Simulation summary

formula	space group	method	result
K4MgCdSn2	No. 187	DFT-r2SCAN	electric field gradient (EFG) V_zz at magnesium nuclei 2.70 ×10²¹ V/m²; quadrupole asymmetry parameter for magnesium 0.00; absolute value of the nuclear quadrupole coupling constant of magnesium 13.0 MHz; highest ν_NQR(Mg) 3.90 MHz; electric field gradient (EFG) V_zz at cadmium nuclei 16.5 ×10²¹ V/m²; quadrupole asymmetry parameter for cadmium 0.00
Sr2GaGe	No. 11	DFT-r2SCAN	electric field gradient (EFG) V_zz at gallium nuclei 2.59 ×10²¹ V/m²; quadrupole asymmetry parameter for gallium 0.23; absolute value of the nuclear quadrupole coupling constant of gallium 10.7 MHz; highest ν_NQR(Ga) 5.40 MHz; electric field gradient (EFG) V_zz at germanium nuclei 2.83 ×10²¹ V/m²; quadrupole asymmetry parameter for germanium 0.49
thortveitite-type Mn2P2O7	No. 12	r2SCAN+U	electric field gradient (EFG) V_zz at manganese nuclei 4.51 ×10²¹ V/m²; quadrupole asymmetry parameter for manganese 0.13; absolute value of the nuclear quadrupole coupling constant of manganese 36.0 MHz; highest ν_NQR(Mn) 10.8 MHz; electric field gradient (EFG) V_zz at phosphorus nuclei 6.59 ×10²¹ V/m²; quadrupole asymmetry parameter for phosphorus 0.06
FeNi2P	Pnma	DFT-r2SCAN	electric field gradient (EFG) V_zz at iron nuclei -5.39 ×10²¹ V/m²; quadrupole asymmetry parameter for iron 0.28; electric field gradient (EFG) V_zz at nickel nuclei -2.97 ×10²¹ V/m²; quadrupole asymmetry parameter for nickel 0.41; absolute value of the nuclear quadrupole coupling constant of nickel 11.7 MHz; highest ν_NQR(Ni) 5.99 MHz